We ran HSE06 on orthorhombic MgTa<sub>2</sub>N<sub>4</sub> in #63 and found that its high-frequency relative permittivity is 9.11, its min. optical phonon freq. (Γ point) is 23 cm-1 and its maximum phonon frequency ω<sub>max</sub> at Γ (with NAC) is 898 cm-1.

When orthorhombic ordered Ga<sub>0.5</sub>Al<sub>0.5</sub>O in #46 is calculated with HSE06, the theoretical direct band gap is 2.35 eV.

When orthorhombic Hf<sub>3</sub>SiN in #63 is calculated with the bands' velocities (r2SCAN, with PBEsol's spin-orbit correction), the ħω_p (r2SCAN, incl. any SOC correction) is 3.40 eV.

We ran r²SCAN on monoclinic Lu<sub>2</sub>WO<sub>6</sub>(0 0 1) surface in #13 and found that its E<sub>surf</sub> is 1.24 J/m^2.

We ran r2SCAN+rVV10 with independent particles and G0W0's gap, where absorption reaches 1 per μm on pyrochlore Mn<sub>2</sub>In<sub>2</sub>O<sub>7</sub> (gap: G0W0, wavelength: 589, thickness: 30) (remark: by direct transitions alone, 1.22 eV above the indirect gap) and found that its absorption onset (α = 1 μm⁻¹) is 3.38 eV.

We ran r²SCAN on hexagonal Fe<sub>6</sub>Ge<sub>2</sub>Si(20-21) surface in #189 and found that its workfunction is 4.41 eV.

We ran GGA-PBEsol on tetragonal ScNbGe in #129 and found that its mass per unit volume is 6.31 g/cm3, its formation energy with respect to competing phases is -4 meV/atom and its total DOS at the Fermi energy is 1.22 per eV per atom.

We ran strained cells' levels (r2SCAN, without spin-orbit coupling) on monoclinic Pb<sub>2</sub>P<sub>2</sub>S<sub>6</sub> (lead thiohypodiphosphate) in #14 and found that its DP constant for holes is 1.1 eV.

When monoclinic Ag<sub>5</sub>Au<sub>4</sub>Zn<sub>2</sub>(1 0 0) surface in #10 is calculated with r²SCAN, the E<sub>surf</sub> is 0.82 J/m^2.

When tetragonal ordered MgSe<sub>0.2</sub>S<sub>0.8</sub> in #139 is calculated with G0W0@r2SCAN, the n-type Fermi surface complexity factor N<sub>v</sub>*K* from G0W0 is 2.7, the electron effective mass m* from single-shot GW along the axis of smallest mass is 0.35 m_0, the G0W0 electron effective mass along the heaviest direction is 0.35 m_0, the assured electron complexity factor (G0W0) is 1.1 and the assured electron density-of-states effective mass (G0W0) is 0.35 m_0.

We ran r2SCAN+U on triclinic Na<sub>4</sub>Ni<sub>5</sub>O<sub>10</sub> in #2 and found that its modulus of rigidity is 70 GPa and its modulus of elasticity is 175 GPa.

We ran r²SCAN on rhombohedral Ho<sub>3</sub>S<sub>2</sub>(01-15) surface in #166 and found that its workfunction is 2.90 eV.

We ran HSE06+D3 on hexagonal Sr(OH)Cl (strontium hydroxide chloride) in #186 and found that its volume is 17.9 Å3/atom.

When tetragonal Fe<sub>5</sub>Ge<sub>2</sub>B(4 1 1) surface in #140 is calculated with r²SCAN, the workfunction is 4.57 eV.

We ran Meep, on r2SCAN on Sc5O in C2/c and found that its wire-grid polarisation extinction ratio for 193 nm light is 11.9 dB and its WGP transmittance at 193 nm is 24 %.

When Ti4WC5 in R-3m is calculated with r²SCAN, the width of the spectral range with hyperbolic behavior is 0.00 eV, the C* (CIE L*C*h) is 4, the lightness in CIE L*a*b* colour space is 70.8, the color coordinate a* is -1, the CIE 1976 colour parameter b* is -4 and the lowest of the three principal plasma energies is 3.82 eV.

When Sr2Au2Sn in Immm is calculated with r²SCAN, the mass per unit volume is 8.32 g/cm3, the formation energy with respect to competing phases is 14 meV/atom, the E<sub>coh</sub> is 3.54 eV/atom and the total DOS at the Fermi energy is 0.26 per eV per atom.

We ran r2SCAN+rVV10 on hexagonal Ba<sub>3</sub>As<sub>2</sub>P(10-12) surface in #189 (remark: may be polar) and found that its E<sub>surf</sub> is 0.74 J/m^2.

When Y2Ir2O7 in Fd-3m is calculated with r²SCAN, the mass per unit volume is 8.53 g/cm3, the formation energy with respect to competing phases is -26 meV/atom, the E<sub>coh</sub> is 6.16 eV/atom and the total DOS at the Fermi energy is 0.25 per eV per atom.

When rhombohedral ordered ZnSe<sub>0.5</sub>S<sub>0.5</sub> in #160 is calculated with r²SCAN, the modulus of rigidity is 33 GPa and the modulus of elasticity is 85 GPa.

When orthorhombic stannous tungstate is calculated with r2SCAN, of the electrons alone, at long wavelengths, the double refraction is 0.248 and the index of refraction is 2.529.

When monoclinic ZnN<sub>2</sub>H<sub>4</sub>Te in #4 is calculated with r2SCAN+D4, the magnetic moment is 0.00 μ_B/atom.

When the Er-Cu-Cd compound ErCu4Cd in F-43m is calculated with r2SCAN, from the optical spectrum, the plasma frequency ω<sub>p</sub> of the free electrons is 4.80 eV.

We ran r2SCAN+rVV10 on monoclinic Sr<sub>3</sub>Ge<sub>2</sub>O<sub>7</sub>(2 0 -1) surface in #14 and found that its E<sub>surf</sub> is 0.95 J/m^2.